- Cl6KV (F-43m), +1% strain applied along the [111] axis: DFT (PBEsol) atomic volume 28 Å³/atom
- LaPdZn (Pnma): DFT (PBEsol) atomic volume 21 Å³/atom
- Bi2CaSn2 (R-3m), -3% equibiaxial strain in (10-10): hybrid DFT (HSE06) atomic volume 31 Å³/atom
- Ag2Co2Cu (R3m): EAM (force field) atomic volume 14 Å³/atom
- Zr3AlN (Cmcm), -1.5% uniaxial strain along [001]: hybrid DFT (HSE06) atomic volume 17 Å³/atom
- Mn2ClI5 (Amm2): rev-vdW-DF2 atomic volume 32 Å³/atom
- Mg2AgO6Br (R3): DFT (PBEsol) atomic volume 11 Å³/atom
- NiV (P4/nmm): r2SCAN-L atomic volume 12 Å³/atom
- Ga2OTi6 (Fm-3m): MS-B86bl atomic volume 15 Å³/atom
- AuCoSn (I4/mmm), at p = 6 GPa: DFT (PBEsol) atomic volume 16 Å³/atom
- Ta12RhAuSb2 (Pmm2): DFT (r2SCAN) atomic volume 18 Å³/atom
- In2RuZr6 (P-62m): SevenNet-l3i5 (machine-learned potential) atomic volume 22 Å³/atom